Calculated properties

Within ωB97M-V/SMD//B3LYP-D4 with no outer waters, aqueous [Co(NO3)(H2O)5]⁺ (octahedral, quartet, ligand bound by 1 O; ligand, in any protonation state: nitrate) is found to have a Co IAO atomic charge of 1.43 e, an IAO-derived net charge of bound NO$_3$ of -0.84 e, a mean IAO charge of the aqua ligands of 0.08 e, a highest IAO charge on any H atom of 0.436 e and a Co spin population of 2.80.

Within ωB97M-V/SMD//B3LYP-D4 with no outer waters, the monocation [CoBr(H$_2$O)$_5$]⁺ in water solution (octahedral coordination, spin quartet) is found to have a Co IAO atomic charge of 1.38 e, an IAO charge on the Br ligand of -0.80 e, a mean IAO charge of the aqua ligands of 0.08 e, a highest IAO charge on any H atom of 0.433 e and a Co spin population of 2.79.

Within ωB97M-V/SMD//B3LYP-D4 with no outer waters, [CoF$_5$(H$_2$O)]2- in aqueous media (oct., spin mult. 1) (remark: a species may have a lower form) is found to have a Co IAO atomic charge of 1.63 e, a mean partial charge per fluorine ligand in the intrinsic atomic orbital basis of -0.75 e, an IAO fragment charge of coordinated H2O of 0.14 e and a highest IAO charge on any H atom of 0.430 e.

[CoF$_4$(H$_2$O)$_2$]- in aqueous media (oct., spin mult. 1) was studied in ωB97M-V/SMD//B3LYP-D4 with no outer waters, where its Co IAO atomic charge equals 1.61 e, its mean partial charge per fluorine ligand in the intrinsic atomic orbital basis equals -0.73 e, its mean IAO charge of the aqua ligands equals 0.16 e and its highest IAO charge on any H atom equals 0.437 e.